First-principles data

orthorhombic CuAsSe2 (space group Pna2_1, No. 33) was studied in PBEsol, where its hole effective mass (harmonic mean over directions) equals 1.009 m_e, its Voigt–Reuss–Hill shear modulus equals 14.66 GPa, its VRH-averaged elastic modulus E equals 39.25 GPa, its Poisson's ratio (Hill) equals 0.339 and its speed of sound (longitudinal, polycrystalline) equals 3.279 km/s. Within r²SCAN, trigonal KMnSbI6 (space group P312, No. 149) (remark: doubtful) is found to have a hole effective mass (harmonic mean over directions) of 2.118 m_e. rhombohedral La4HfTi2O12 (space group R-3, No. 148) was studied in r²SCAN, where its hole effective mass (harmonic mean over directions) equals 1.280 m_e and its ΔH_mix relative to La4Ti3O12 (R-3) and La4Hf3O12 (R-3) equals 9.888 meV per atom. Within r2SCAN+D3(BJ), a freestanding sheet of rhombohedral Cu2SnCl6 (space group R-3, No. 148) (2 layers) is found to have a hole effective mass (harmonic mean over directions) of 2.190 m_e. Within LDA, orthorhombic LaAt3 (space group Cmcm, No. 63) is found to have a hole effective mass (harmonic mean over directions) of 0.396 m_e, a Voigt–Reuss–Hill shear modulus of 10.66 GPa, a VRH-averaged elastic modulus E of 27.19 GPa and a Poisson's ratio (Hill) of 0.276. Within PBEsol, monoclinic Ag2HfS2Te (space group C2/m, No. 12) is found to have a hole effective mass (harmonic mean over directions) of 0.304 m_e. Within LDA, a sheet of 1T-HfS2 (space group P-3m1) (1 layer) is found to have a hole effective mass (harmonic mean over directions) of 0.236 m_e. monoclinic ordered Sr2CaSn0.5Ge0.5Te4 (space group C2/m, No. 12) was studied in PBEsol (remark: doubtful), where its hole effective mass (harmonic mean over directions) equals 1.387 m_e. rhombohedral Cs3Ag3AsP (space group R3m, No. 160) was studied in mTASK, where its hole effective mass (harmonic mean over directions) equals 1.553 m_e. Within HSE06, orthorhombic Fr2Sb3 (space group Fmmm, No. 69) is found to have a hole effective mass (harmonic mean over directions) of 0.493 m_e. A freestanding sheet of orthorhombic lead(II) oxide (space group Pnma, No. 62) (1 layer) was studied in r2SCAN+rVV10, where its hole effective mass (harmonic mean over directions) equals 0.572 m_e. rhombohedral CaS2O6 (space group R3, No. 146) was studied in OFR2 (remark: doubtful), where its hole effective mass (harmonic mean over directions) equals 3.289 m_e.